PbRu2S6 in P-31m, at 4 GPa; MACE-MPA-0 (machine-learned potential); atomic volume: 18.6 Å³/atom
Ag₅PdAl₉ in R3; PET-OMat-S (machine-learned potential); atomic volume: 17.8 Å³/atom
Ni₂Mo₂Si₃Ge in P4mm; r2SCAN+rVV10; atomic volume: 12.8 Å³/atom
CuCdGaS3 in Cm, P1 order with 57% unlike pairs; r2SCAN+D3(BJ); atomic volume: 20.4 Å³/atom
Sc₂CI₂ in R-3m, relaxed from C2/m; LDA; atomic volume: 21.8 Å³/atom
Al3N2P in Cmc21; r²SCAN; atomic volume: 13.0 Å³/atom
Hf₂ZrSiO₈ in P-42m; r²SCAN; atomic volume: 10.4 Å³/atom
chalcopyrite zinc tin antimonide; LDA; atomic volume: 30.1 Å³/atom
Bi₄SeSTe₄ in Pm; rev-vdW-DF2; atomic volume: 32.4 Å³/atom
KTlHg₂Sb₂ in P-3m1; PBEsol; atomic volume: 31.7 Å³/atom
Ag5NiSn2 in R3m; PBEsol; atomic volume: 17.2 Å³/atom
Ba₃Ni₂O₆ in I4/mmm; r²SCAN; atomic volume: 14.9 Å³/atom